Computed values

r2SCAN+rVV10 predicts that Cl6 In1 Pa1 Tl1 (P3̄1c, No. 163) has a spin splitting between the valence band edges of 1.74 eV and an absolute difference between majority- and minority-spin CBM energies of 0.34 eV.
r2SCAN+U predicts that Cd2 Np1 O6 Y1 (R3, No. 146) has a spin splitting between the valence band edges of 1.21 eV and an absolute difference between majority- and minority-spin CBM energies of 0.23 eV.
r2SCAN+U predicts that Cl6 Pu1 Rb2 Tl1 (P2₁/c, No. 14) has a spin splitting between the valence band edges of 1.16 eV and an absolute difference between majority- and minority-spin CBM energies of 1.61 eV.
r2SCAN meta-GGA gives Pu1 S3 Y1 (Pnma, No. 62) a spin splitting between the valence band edges of 0.83 eV and an absolute difference between majority- and minority-spin CBM energies of 0.26 eV.